First-principles data

Within transition-state theory on r2SCAN+rVV10, MoCl5 adsorbed on a full inhibitor layer of butanoic acid (bound by nPrCOOH + OH* → C4H7O2* + H2O; 3.4 per nm²) on amorphous SiO2 with 4.1 OH per nm² (1.45 nm² cell, gas at 10 Pa) (remark: not checked against measurements; one patch of a glass that a learned potential made; the slab has a lower form; with estimated vibrations) is found to have a log10 of the equilibrium fractional coverage by the intact molecule at 400 °C, ignoring reactions of -4.4.
Within transition-state theory on rev-vdW-DF2//r2SCAN+rVV10, isopropoxodimethylaluminium adsorbed on a full inhibitor layer of acetic acid (bound by AcOH → C2H3O2* + ½ H2; 6.7 per nm²) on clean Cu(111) (1.48 nm² cell, gas at 10 Pa) (remark: not checked against measurements; the inhibitors move aside, over an unknown barrier; with estimated vibrations) is found to have a log10 of the equilibrium fractional coverage by the intact molecule at 250 °C, ignoring reactions of -10.5.
Within transition-state theory on HSE06-D3(BJ)//r2SCAN+rVV10, tricarbonyl(trimethylenemethane)ruthenium adsorbed on a full inhibitor layer of bis(dimethylamino)dimethylsilane (bound by SiMe2(NMe2)2 + H* → SiC4H12N* + C2H7N; 1.8 per nm²) on amorphous Al2O3 with 7.2 OH per nm² (1.11 nm² cell, gas at 10 Pa) (remark: not checked against measurements; one patch of a glass that a learned potential made; the slab has a lower form; with estimated vibrations) is found to have a log10 of the equilibrium fractional coverage by the intact molecule at 250 °C, ignoring reactions of -9.0.
Within transition-state theory on rev-vdW-DF2//r2SCAN+rVV10, MoO2Cl2 adsorbed on a full inhibitor layer of butylphosphonic acid (bound by BuPO3H2 → PC4H10O3* + ½ H2; 5.6 per nm²) on pristine TiN(100) (1.78 nm² cell, gas at 10 Pa) (remark: not checked against measurements; with estimated vibrations) is found to have a log10 of the equilibrium fractional coverage by the intact molecule at 400 °C, ignoring reactions of -10.1.
HfI4 adsorbed on a full inhibitor layer of acetic acid (bound by AcOH + NH2* → C2H3O2* + NH3; 4.3 per nm²), less one molecule per cell, on amorphous Si3N4 with 4.3 NH2 and 4.3 NH per nm² (1.16 nm² cell, gas at 10 Pa) was studied in transition-state theory on ωB97M-V//r2SCAN+rVV10 (remark: not checked against measurements; one patch of a glass that a learned potential made; the slab has a lower form; with estimated vibrations), where its log10 of the equilibrium fractional coverage by the intact molecule at 250 °C, ignoring reactions equals 0.0.
Within transition-state theory on optB88-vdW//r2SCAN+rVV10, tricarbonyl(trimethylenemethane)ruthenium adsorbed on a full inhibitor layer of 1-hexyne (bound by BuCCH → C6H9* + ½ H2; 6.3 per nm²), less one molecule per cell, on clean Ru(0001) (1.57 nm² cell, gas at 10 Pa) (remark: not checked against measurements; with estimated vibrations) is found to have a log10 of the equilibrium fractional coverage by the intact molecule at 250 °C, ignoring reactions of -9.0.
Within transition-state theory on optB88-vdW//r2SCAN+rVV10, H2 adsorbed on a full inhibitor layer of acetic acid (bound by AcOH → C2H3O2* + ½ H2; 7.4 per nm²) on bare W(110) (1.48 nm² cell, gas at 10 Pa) (remark: r2SCAN+rVV10 missed its lab check on layers' densities and losses) is found to have a log10 of the equilibrium fractional coverage by the intact molecule at 250 °C, ignoring reactions of -7.2.
Within transition-state theory on rev-vdW-DF2//r2SCAN+rVV10, MoCl5 adsorbed on a full inhibitor layer of 1,2,4-triazole (bound by triazole → C2H3N3*; 2.6 per nm²), less one molecule per cell, on bare Mo(110) (1.54 nm² cell, gas at 10 Pa) (remark: not checked against measurements; with estimated vibrations) is found to have a log10 of the equilibrium fractional coverage by the intact molecule at 400 °C, ignoring reactions of 0.0.
Within transition-state theory on r2SCAN+rVV10, B2H6 adsorbed on clean (100) surface of Si₀.₅Ge₀.₅ with p(2×2) ordering of buckled dimers (1.22 nm² cell, gas at 10 Pa) (remark: not checked against measurements; one random arrangement of the alloy) is found to have a log10 of the equilibrium fractional coverage by the intact molecule at 250 °C, ignoring reactions of -7.5.
(dimethylamino)trimethylsilane adsorbed on AlN(0001) with 0.75 ML NH₂ + 0.25 ML NH₃ on the surface Al atoms (1.00 nm² cell, gas at 10 Pa) was studied in transition-state theory on r2SCAN+rVV10 (remark: not checked against measurements; the polar slab has an unscreened field), where its log10 of the equilibrium fractional coverage by the intact molecule at 250 °C, ignoring reactions equals -8.1.
Bis(acetylacetonato)dicarbonylruthenium adsorbed on bare C54-TiSi₂(001) slab (1.57 nm² cell, gas at 10 Pa) was studied in transition-state theory on rev-vdW-DF2//r2SCAN+rVV10 (remark: not checked against measurements; a lower, reacted state exists; includes a rearrangement of the surface; the adsorbed molecule has a nearly broken bond; the slab has a lower form), where its log10 of the equilibrium fractional coverage by the intact molecule at 250 °C, ignoring reactions equals 0.0.
Within transition-state theory on optB88-vdW//r2SCAN+rVV10, butylphosphonic acid adsorbed on amorphous Ta2O5 with 4.7 OH per nm² (1.27 nm² cell, gas at 10 Pa) (remark: not checked against measurements; one patch of a glass that a learned potential made; the slab has a lower form) is found to have a log10 of the equilibrium fractional coverage by the intact molecule at 250 °C, ignoring reactions of 0.0.
Within transition-state theory on r2SCAN+rVV10, MoCl5 adsorbed on a full inhibitor layer of bis(dimethylamino)dimethylsilane (bound by SiMe2(NMe2)2 + H* → SiC4H12N* + C2H7N; 2.0 per nm²), less one molecule per cell, on non-crystalline TiO₂ with 4.1 surface OH groups per square nanometer (1.46 nm² cell, gas at 10 Pa) (remark: not checked against measurements; one patch of a glass that a learned potential made; with estimated vibrations) is found to have a log10 of the equilibrium fractional coverage by the intact molecule at 400 °C, ignoring reactions of -2.2.
MoO2Cl2 adsorbed on a full inhibitor layer of butanethiol (bound by BuSH + OH* → C4H9S* + H2O; 5.2 per nm²), less one molecule per cell, on non-crystalline InGaZnO₄ with 6.9 surface OH groups per square nanometer (1.16 nm² cell, gas at 10 Pa) was studied in transition-state theory on optB88-vdW//r2SCAN+rVV10 (remark: not checked against measurements; one patch of a glass that a learned potential made; the slab has a lower form; with estimated vibrations), where its log10 of the equilibrium fractional coverage by the intact molecule at 400 °C, ignoring reactions equals -9.0.
Within transition-state theory on optB88-vdW//r2SCAN+rVV10, 1,3-dimethylimidazol-2-ylidene adsorbed on non-crystalline HfO₂ with 6.7 surface OH groups per square nanometer (1.19 nm² cell, gas at 10 Pa) (remark: not checked against measurements; one patch of a glass that a learned potential made) is found to have a log10 of the equilibrium fractional coverage by the intact molecule at 250 °C, ignoring reactions of 0.0.